Simulation summary

Crystal & Case & Theory & Result \\
\hline
chlorinated rutile TiO2(110), with 2.6 terminal Cl and 2.6 bridging Cl per nm² & recoil ejection of Cl from the surface, outermost Cl atom with 1 Cl-Ti bond to the surface, 4.646 eV recoil along the outward surface normal, 1.15 nm² cell, 0 K, single trajectory & r2SCAN molecular dynamics & kinetic energy of the Cl along the normal (at 10.49 fs) 3.72 eV; kinetic energy of the Cl along the normal (at 23.58 fs) 2.42 eV; kinetic energy of the Cl along the normal (at 40.05 fs) 1.47 eV; kinetic energy of the Cl along the normal (at 58.05 fs) 0.94 eV; kinetic energy of the Cl along the normal (at 82.05 fs) 0.65 eV \\
initially bare Mo(100), then modified (added Cl: 20.2 per nm²) & recoil ejection of Cl from the surface, kick along the outward normal to the Cl atom, which has 1 Cl-Mo bond to the surface and lies 2.27 Å below the highest atom, 0.79 nm² cell at 0 K, one trajectory after a recoil of 5.484 eV & r2SCAN molecular dynamics & kinetic energy of the Cl along the normal (at 9.64 fs) 5.06 eV; kinetic energy of the Cl along the normal (at 20.11 fs) 4.39 eV; kinetic energy of the Cl along the normal (at 30.98 fs) 3.90 eV; kinetic energy of the Cl along the normal (at 42.61 fs) 3.42 eV; kinetic energy of the Cl along the normal (at 53.04 fs) 3.06 eV; kinetic energy of the Cl along the normal (at 66.41 fs) 2.62 eV \\
(110) surface of aluminum, initially bare, with 6.7 chlorine atoms added per square nanometer & recoil ejection of Cl from the surface, outermost Cl atom with 1 Cl-Al bond to the surface, 4.793 eV recoil along the outward surface normal, 0.90 nm² cell, 0 K, single trajectory & r2SCAN molecular dynamics & kinetic energy of the Cl along the normal (at 10.3 fs) 4.02 eV; kinetic energy of the Cl along the normal (at 22.6 fs) 2.96 eV; kinetic energy of the Cl along the normal (at 37.05 fs) 2.10 eV; kinetic energy of the Cl along the normal (at 51.19 fs) 1.55 eV; kinetic energy of the Cl along the normal (at 71.23 fs) 1.08 eV; kinetic energy of the Cl along the normal (at 94.31 fs) 0.82 eV \\